crystal & space group & system & theory & result \\
\hline
FrCrS₂ & R3̄m, #166 & spins up-up-down-down & WC+U & highest spin magnetic moment among all atomic sites 3.013 Bohr magnetons; magnetic energy difference ΔE vs. the FM-start calculation 66.86 meV per Cr atom \\
pseudobrookite magnesium dititanate & - & +1.6% biaxial strain in the (010) plane & r2SCAN & longest center-to-vertex distance in the O coordination polyhedron 2.212 Å; ε⊥ (normal to the (010) plane) -1.321 % \\